Neutral nitrogen on the arsenic site in In3GaN2As2 (space group Amm2, orthorhombic) (32-atom simulation cell) was studied in HSE06 hybrid DFT, where its density of states within about 0.4 eV of the Fermi level equals 0.078 states/eV per atom.
Within PBEsol+U, Nowotny–Juza LiZnAs is found to have a theoretical smallest direct gap of 0.850 eV. In the lab, it shows a band gap of 1.5 eV (direct).
A sheet of ThOHCl (space group R-3m, rhombohedral) (number of layers: 2) was studied in HSE06+D3(BJ), where its ionization potential equals 8.70 eV.
YMnNi4 (space group F-43m) was studied in SOGGA, where its density of states within about 0.4 eV of the Fermi level equals 0.840 states/eV per atom, its spin polarisation near the Fermi level equals -33.10 % and its largest spin moment on one atom equals 3.791 μB.
A neutral O vacancy (site 1 of 3) in Sr2MnSi2O7 (space group P-421m) (48-atom cell, from the pure elements) was studied in HSE06 hybrid DFT (remark: doubtful: it includes the strain energy of another functional's geometry), where its formation energy equals 5.57 eV.
Within B1WC, neutral argon in an interstitial position in HgCrF6 (space group R-3, rhombohedral) (32-atom simulation cell) (remark: doubtful) is found to have a theoretical widest gap near the Fermi level of 2.143 eV.
Within rev-vdW-DF2, TaW2MoSe8 (space group Cm, monoclinic) is found to have a density of states within about 0.4 eV of the Fermi level of 0.279 states/eV per atom.
Within r2SCAN meta-GGA, the neutral nitrogen self-interstitial in ordered Hf0.125Ti0.875N (space group Cmmm, orthorhombic) (32-atom simulation cell) is found to have a largest shift of a host atom of 0.655 Å.